Computed values

low-density a-InGaZnO4 model with ρ = 5.53 g·cm⁻³, O atom (bonded to 1 Ga and 2 Zn; 3.63 Å from the defect) at interstitial H (charge +1; as a hydroxyl; nearest metals In at 2.5 Å, Zn at 2.6 Å, Zn at 2.8 Å, Ga at 2.9 Å and Zn at 3.2 Å); r²SCAN (remark: not checked against measurements; a learned potential made the glass; without the cell's charged background, about 0.2 eV higher per unit of positive charge; with the core hole its sign may differ); initial-state O 1s core-level binding energy shift relative to the O average in the defect-free film: 0.02 eV; initial-state O 1s core-level binding energy shift relative to the same atom in the defect-free structure: 0.02 eV
In-Ga-Zn oxide (amorphous, 1:1:4 metal atomic ratio), O atom (bonded to 2 In and 2 Zn; to 1 In and 3 Zn without the defect; 3.61 Å from the defect) at an O vacancy holding one H (charge -1; as H on metal; the missing O was bonded to 1 In and 3 Zn; nearest metals Zn at 1.6 Å, Zn at 1.8 Å, In at 2.0 Å, Zn at 2.1 Å and Zn at 3.5 Å); r²SCAN (remark: not checked against measurements; a learned potential made the glass; it may ionize in a larger cell; metals trap two of the electrons, and in HSE06 such forms are almost never as stable as charge +1; without the cell's charged background, about 0.2 eV higher per unit of positive charge; with the core hole its sign may differ); initial-state O 1s core-level binding energy shift relative to the O average in the defect-free film: -0.33 eV; initial-state O 1s core-level binding energy shift relative to the same atom in the defect-free structure: -0.39 eV
In-Ga-Zn oxide (amorphous, 3:1:2 metal atomic ratio), O atom (bonded to 3 In and 1 Zn; 3.40 Å from the defect) at an O vacancy holding one H (charge +1; as H on metal; the missing O was bonded to 3 In; nearest metals In at 2.0 Å, In at 2.0 Å, In at 2.2 Å, Ga at 3.5 Å and Zn at 3.7 Å); r²SCAN (remark: not checked against measurements; a learned potential made the glass; without the cell's charged background, about 0.2 eV higher per unit of positive charge; with the core hole its sign may differ); initial-state O 1s core-level binding energy shift relative to the O average in the defect-free film: 0.01 eV; initial-state O 1s core-level binding energy shift relative to the same atom in the defect-free structure: 0.09 eV
a-GaZnO (Ga:Zn = 1:5), O atom (bonded to 1 Ga and 3 Zn; 2.83 Å from the defect) at interstitial H (charge -1; as H on metal; nearest metals Zn at 1.7 Å, Zn at 1.8 Å, Zn at 2.6 Å, Zn at 3.3 Å and Zn at 3.3 Å); r²SCAN (remark: not checked against measurements; a learned potential made the glass; usually not the lowest form at this charge; without the cell's charged background, about 0.2 eV higher per unit of positive charge; with the core hole its sign may differ); initial-state O 1s core-level binding energy shift relative to the O average in the defect-free film: 0.21 eV; initial-state O 1s core-level binding energy shift relative to the same atom in the defect-free structure: 0.02 eV
In-Ga-Zn oxide (amorphous, 1:3:6 metal atomic ratio), O atom (bonded to 1 In, 1 Ga and 2 Zn; 3.09 Å from the defect) at an O vacancy (charge +2; the missing O was bonded to 1 In and 2 Zn; nearest metals In at 2.3 Å, Zn at 2.6 Å, Zn at 2.9 Å, Zn at 2.9 Å and Zn at 3.1 Å); r²SCAN (remark: not checked against measurements; a learned potential made the glass; without the cell's charged background, about 0.2 eV higher per unit of positive charge; with the core hole its sign may differ); initial-state O 1s core-level binding energy shift relative to the O average in the defect-free film: 0.35 eV; initial-state O 1s core-level binding energy shift relative to the same atom in the defect-free structure: 0.37 eV
a-InZnO (In:Zn = 1:5), O atom (neighbours Zn at 1.97 Å (which has 4 O), Zn at 2.04 Å (4 O), Zn at 2.11 Å (4 O), In at 2.11 Å (5 O)), defect-free, quenched sample 2; r²SCAN (remark: not checked against measurements; a learned potential made the glass); initial-state O 1s core-level binding energy shift relative to the O average in the defect-free film: 0.58 eV
a-GaZnO (Ga:Zn = 2:1), O atom (bonded to 2 Ga and 1 Zn; 3.83 Å from the defect) at interstitial H (charge -1; as a hydroxyl; nearest metals Ga at 2.5 Å, Ga at 2.5 Å, Zn at 2.9 Å, Ga at 3.0 Å and Ga at 3.2 Å); r²SCAN (remark: not checked against measurements; a learned potential made the glass; metals trap two of the electrons, and in HSE06 such forms are almost never as stable as charge +1; includes a lasting rearrangement of the glass; without the cell's charged background, about 0.2 eV higher per unit of positive charge; with the core hole its sign may differ); initial-state O 1s core-level binding energy shift relative to the O average in the defect-free film: -0.04 eV; initial-state O 1s core-level binding energy shift relative to the same atom in the defect-free structure: -0.25 eV
In-Ga-Zn oxide (amorphous, 4:1:1 metal atomic ratio), O atom (bonded to 2 In and 1 Ga; 2.50 Å from the defect) at an O vacancy holding one H (charge -1; as H on metal; the missing O was bonded to 3 In and 1 Ga; nearest metals In at 1.6 Å, In at 1.7 Å, In at 2.5 Å, In at 3.3 Å and In at 3.4 Å); r²SCAN (remark: not checked against measurements; a learned potential made the glass; it may ionize in a larger cell; metals trap two of the electrons, and in HSE06 such forms are almost never as stable as charge +1; without the cell's charged background, about 0.2 eV higher per unit of positive charge; with the core hole its sign may differ); initial-state O 1s core-level binding energy shift relative to the O average in the defect-free film: -0.29 eV; initial-state O 1s core-level binding energy shift relative to the same atom in the defect-free structure: -0.18 eV